Calculated properties

the gas-phase dissociative electron attachment e⁻ + PdCp(OH) → PdCp + OH⁻ by r2SCAN-D4//ωB97X-D3(BJ) (remark: not checked against measurements; a ground state's spin is unsure; a structure keeps a stray imaginary mode) => thermochemical threshold at 0 K 1.45 eV
dissociative electron attachment to gas-phase AsOBr yielding O⁻ and AsBr by B2GP-PLYP-D3(BJ)//ωB97X-D3(BJ) (remark: not checked against measurements) => thermochemical threshold at 0 K 3.76 eV